Computed values

Interstitial molybdenum in wurtzite ZnO (space group P6₃mc) was studied in r²SCAN (remark: the spin is unsure; a lower state may be missing), where its unpaired electron count at charge +3 equals 3.
A surface Hf atom (bonded to 6 O, and to Cl of the adsorbate; 2.0 Å below the adsorbate-free surface's top heavy atom) beside reacted SiMe3Cl (split into C3H9Si (on O) and Cl (on Hf)) on hydroxylated monoclinic HfO₂ (-111) facet with 2.3 terminal OH and 2.3 μ-OH groups per nm² (surface coverage 0.76 nm⁻²) was studied in r2SCAN ΔSCF on r2SCAN+rVV10 geometries (remark: its lab check passed, but had no case like this; its calibration, in a metal, may not carry over; other products may be lower; less sure for a transition metal in a compound), where its Hf 4f7/2 XPS binding energy referred to the vacuum level of the surface before adsorption and calibrated to a single measured peak equals 21.42 eV.
subsurface H_i in TaSi₂(10-12) (Si termination) (H areal density 1.0 nm⁻², energetically preferred site between 2.15 and 4.3 Å deep) was studied in r2SCAN+rVV10 on rescaled rev-vdW-DF2 geometries (remark: the same calculation in rev-vdW-DF2 missed its lab check on pure metals), where its absorption energy per H atom with respect to H₂ gas (negative when exothermic) equals 0.67 eV and its energy relative to the adsorbed state H* equals 1.08 eV.
Within transition-state theory on RPBE//r2SCAN+rVV10, the etch step (*O)Si(OH)3 + H2O(g) → *OH + Si(OH)4(g) (H2O breaking the last Si-O back bond, with a neighbouring group of the surface as the proton's relay; once the site has reacted with 2 H2O) on amorphous SiO₂ with a surface OH density of 4.1 nm⁻² (initial coordination shell of the reacting Si: 4 O at 1.62, 1.63, 1.63 and 1.63 Å, scissile bond 1.63 Å, supercell area 1.45 nm²) (remark: r2SCAN+rVV10 missed its lab check on barriers; one patch of a glass that a learned potential made; one site of one small amorphous model; the surface is metastable, as it has a lower form) is found to have a log10(r/s⁻¹) for barrier crossing per vacant site from the gas at 1 Torr and 25 °C of -23.0, a log10(r/s⁻¹) for barrier crossing per vacant site from the gas at 1 Torr and 250 °C of -12.9, a log10(r/s⁻¹) for barrier crossing per vacant site from the gas at 1 Torr and 600 °C of -7.6, a base-10 logarithm of the first-order rate constant in s⁻¹ for reaction of the adsorbed reactant at 25 °C of -17.2, a base-10 logarithm of the first-order rate constant in s⁻¹ for reaction of the adsorbed reactant at 250 °C of -5.2 and a base-10 logarithm of the first-order rate constant in s⁻¹ for reaction of the adsorbed reactant at 600 °C of 1.1.